EuEr2S4 (Pnma): calculated and measured properties

### Density
| source | value | notes |
|---|---|---|
| lab | 6.1 g/cm³ | CaFe2O4 type, directly measured density |
| lab | 6.18 g/cm³ | CaFe2O4 type, single crystal, X-ray |
| r2SCAN | 6.2 g/cm³ | calculated |